luzonite Ga3AlAs4 (P-43m), interstitial C, an ordered alloy by hybrid DFT (HSE06) => distance from the C atom to its nearest neighbour, As (charge +1) 1.79 Å, distance from the C atom to its nearest neighbour, As (charge 0) 1.84 Å, distance from the C atom to its nearest neighbour, As (charge -1) 1.91 Å, distance from the C atom to its nearest neighbour, Ga (charge -2) 1.96 Å